Simulation summary

## ordered TaW<sub>0.5</sub>Mo<sub>0.5</sub> (space group P4/mmm), (110) facet, film 9.1 angstroms in thickness
BEEF-vdW results
DOS near E<sub>F</sub> (about ±0.2 eV): 0.869 states/eV per atom

## IrRh<sub>8</sub> (space group I4/mmm), (001) facet, film 7.6 angstroms in thickness
r2SCAN+D3(BJ)+SOC results
DOS near E<sub>F</sub> (about ±0.2 eV): 1.779 states/eV per atom

## LaPdGaAl<sub>2</sub> (space group Imm2), (100) facet, film 8.6 angstroms in thickness
optB88-vdW results
DOS near E<sub>F</sub> (about ±0.2 eV): 0.675 states/eV per atom

## Ti<sub>5</sub>Ni<sub>3</sub> (space group P4/mmm), (110) facet, film 4.2 angstroms in thickness
HSE06 results
DOS near E<sub>F</sub> (about ±0.2 eV): 0.521 states/eV per atom

## Ag3Cu (space group P4/mmm), (110) surface, 6.0 Å film
HSE06 results
remark: doubtful
DOS near E<sub>F</sub> (about ±0.2 eV): 0.352 states/eV per atom

## YNbSi (space group I4/mmm)
LDA results
DOS near E<sub>F</sub> (about ±0.2 eV): 1.141 states/eV per atom

## Mg<sub>4</sub>La<sub>2</sub>PtAg (space group Amm2), (110) facet, film 9.7 angstroms in thickness
PBEsol results
DOS near E<sub>F</sub> (about ±0.2 eV): 0.773 states/eV per atom

## Ti<sub>3</sub>Au<sub>4</sub> (space group I4/mmm), (100) facet, film 6.7 angstroms in thickness
r2SCAN results
remark: doubtful
DOS near E<sub>F</sub> (about ±0.2 eV): 0.615 states/eV per atom
spin polarisation in the vicinity of the Fermi level: 16.88 %
maximum local spin moment: 1.295 μB

## Nb<sub>5</sub>VW<sub>4</sub> (space group P4/mmm), (101) facet, film 12.5 angstroms in thickness
r2SCAN results
DOS near E<sub>F</sub> (about ±0.2 eV): 0.939 states/eV per atom

## BaPt<sub>4</sub>In<sub>6</sub> (space group I-42m), (001) facet, film 10.0 angstroms in thickness
HSE12 results
remark: doubtful
DOS near E<sub>F</sub> (about ±0.2 eV): 0.556 states/eV per atom

## FePd<sub>2</sub>Au (space group P4/mmm), (110) facet, film 3.9 angstroms in thickness
r2SCAN results
DOS near E<sub>F</sub> (about ±0.2 eV): 0.516 states/eV per atom
spin polarisation in the vicinity of the Fermi level: -50.56 %
maximum local spin moment: 3.606 μB

## HfPd<sub>2</sub>Cu (space group Pmmn)
r2SCAN+SOC results
DOS near E<sub>F</sub> (about ±0.2 eV): 0.388 states/eV per atom

## MgLaPd (space group P-62m), (10-10) facet, film 6.6 angstroms in thickness
r2SCAN results
DOS near E<sub>F</sub> (about ±0.2 eV): 0.845 states/eV per atom

## TiNb2 (space group I4/mmm), (100) surface, 11.4 Å film
r2SCAN results
DOS near E<sub>F</sub> (about ±0.2 eV): 1.199 states/eV per atom

## VWRu, (100) film, about 8 Å thick
LDA results
DOS near E<sub>F</sub> (about ±0.2 eV): 0.974 states/eV per atom

## AgC<sub>2</sub>S<sub>2</sub>O<sub>6</sub>F<sub>6</sub> (space group P-1), two-dimensional structure, 2 ML
r2SCAN+D3(BJ) results
DOS near E<sub>F</sub> (about ±0.2 eV): 0.129 states/eV per atom